First-principles data

According to PBE0-D3(BJ) on r2SCAN+rVV10 geometries, the reaction Hf-O + H2 → Hf-H + H-O of one molecule with one Hf-O bond in glassy Hf2Si2O5N2 (for cleavage of one typical 2.33 Å bond between the attacked Hf center with 5 O and 2 N ligands and a leaving O shared by 1 Si and 2 Hf at 87 and 108 degrees to that bond) (remark: a learned potential made the glass) has a theoretical gap of the cell at Γ (before the molecule comes) of 4.96 eV and a theoretical gap of the cell at Γ (with the molecule beside it, before it reacts) of 5.17 eV.

According to PBE0-D3(BJ) on r2SCAN+rVV10 geometries, the reaction Al-O + HBr → Al-Br + H-O of one molecule with one Al-O bond in amorphous Al2SiO5 (at one 1.75 Å bond picked as typical, with the attacked Al bonded to 4 O, and the leaving O to 3 Al at angles of 93° and 146° to the bond) (remark: a learned potential made the glass) has a theoretical gap of the cell at Γ (before the molecule comes) of 6.51 eV.

According to PBE0-D3(BJ) on r2SCAN+rVV10 geometries, the reaction Si-O + H2 → Si-H + H-O of one molecule with one Si-O bond in amorphous ZrSiO4 (at one 1.59 Å bond picked for a low transition state, with the attacked Si bonded to 4 O, and the leaving O to 1 Si and 1 Zr at an angle of 126° to the bond) (remark: a learned potential made the glass) has a theoretical gap of the cell at Γ (before the molecule comes) of 6.33 eV and a theoretical gap of the cell at Γ (with the molecule beside it, before it reacts) of 6.32 eV.

According to PBE0-D3(BJ) on r2SCAN+rVV10 geometries, the reaction Ga-O + H2 → Ga-H + H-O of one molecule with one Ga-O bond in amorphous Ga2O3 (at one 1.92 Å bond picked as typical, with the attacked Ga bonded to 5 O, and the leaving O to 3 Ga at angles of 113° and 115° to the bond) (remark: a learned potential made the glass; reducing the cations instead may be far more favourable) has a theoretical gap of the cell at Γ (in the product) of 4.52 eV.

At the PBE0-D3(BJ) on r2SCAN+rVV10 geometries level, the reaction Si-OH + CH3OH → Si-OCH3 + H2O of one molecule with one Si-OH bond in amorphous SiO2 (OH/Si = 1/6, modeled as Si36O75H6) (reaction at Si in 4-fold O coordination, cleaving a representative 1.61 Å bond to O that links 1 H and 1 Si at an angle of 127°) (remark: the glass is a bond-switching model; the highest of 2 saddles; a higher saddle may lie on the way) shows a theoretical gap of the cell at Γ (at the transition state) of 6.98 eV.

According to PBE0-D3(BJ) on r2SCAN+rVV10 geometries, the reaction La-O + H2 → La-H + H-O of one molecule with one La-O bond in amorphous La2O3 (at one 2.41 Å bond picked as typical, with the attacked La bonded to 7 O, and the leaving O to 3 La at angles of 104° and 122° to the bond) (remark: a learned potential made the glass) has a theoretical gap of the cell at Γ (before the molecule comes) of 5.51 eV and a theoretical gap of the cell at Γ (with the molecule beside it, before it reacts) of 5.49 eV.

According to PBE0-D3(BJ) on r2SCAN+rVV10 geometries, the reaction Si-O + H2S → Si-SH + H-O of one molecule with one Si-O bond in amorphous SiOCN with 11% H (modelled as Si40O40N18C10H14) (at one 1.66 Å bond picked as typical, with the attacked Si bonded to 2 O, 1 N and 1 C, and the leaving O to 2 Si at an angle of 120° to the bond) (remark: the glass is a bond-switching model) has a theoretical gap of the cell at Γ (before the molecule comes) of 6.04 eV and a theoretical gap of the cell at Γ (with the molecule beside it, before it reacts) of 6.08 eV.

At the PBE0-D3(BJ) on r2SCAN+rVV10 geometries level, the reaction Sn-O + HF → Sn-F + H-O of one molecule with one Sn-O bond in glassy ZnSnO3 (for cleavage of an individual 2 Å Sn–O bond chosen for a low-lying transition state, target Sn bearing 5 O, departing O shared by 2 Sn and 1 Zn at 126° and 132° to that bond) (remark: a learned potential made the glass; the molecule falls apart with no barrier; the attacked bond doesn't fully break) shows a theoretical gap of the cell at Γ (in the product) of 3.17 eV.

According to PBE0-D3(BJ) on r2SCAN+rVV10 geometries, the reaction P-O + H2S → P-SH + H-O of one molecule with one P-O bond in borophosphosilicate glass (Si28B6P4O75, B:P:Si = 3:2:14) (single 1.57 Å P–O bond, a low-TS, low-product choice, attacked P linked to 4 O, leaving O linked to 1 P and 1 Si at an angle of 151° to the bond) (remark: the glass is a bond-switching model; the highest of 2 saddles; a higher saddle may lie on the way) has a theoretical gap of the cell at Γ (at the transition state) of 6.86 eV.

At the PBE0-D3(BJ) on r2SCAN+rVV10 geometries level, the reaction Hf-O + NH3 → Hf-NH2 + H-O of one molecule with one Hf-O bond in glassy HfAl2O5 (for one 1.96 Å Hf–O bond selected for low product energy, attacked Hf coordinated by 6 O, leaving O by 2 Hf, Hf–O–Hf angle 139°) (remark: a learned potential made the glass; leaves out any barrier to the bond's final parting) shows a theoretical gap of the cell at Γ (at the transition state) of 6.14 eV.

According to PBE0-D3(BJ) on r2SCAN+rVV10 geometries, the reaction Si-O + HBr → Si-Br + H-O of one molecule with one Si-O bond in glassy Si4O5N2 (attack on Si bonded to 3 O and 1 N, cleaving one typical 1.66 Å bond to O that bridges 2 Si at 93°) (remark: a learned potential made the glass) has a theoretical gap of the cell at Γ (before the molecule comes) of 5.80 eV and a theoretical gap of the cell at Γ (with the molecule beside it, before it reacts) of 5.83 eV.

According to PBE0-D3(BJ) on r2SCAN+rVV10 geometries, the reaction Ta-O + HCl → Ta-Cl + H-O of one molecule with one Ta-O bond in amorphous Ta2O5 (at one 1.9 Å bond picked as typical, with the attacked Ta bonded to 6 O, and the leaving O to 2 Ta at an angle of 141° to the bond) (remark: a learned potential made the glass; the molecule splits at another bond first; the attacked bond doesn't fully break) has a theoretical gap of the cell at Γ (in the product) of 5.13 eV.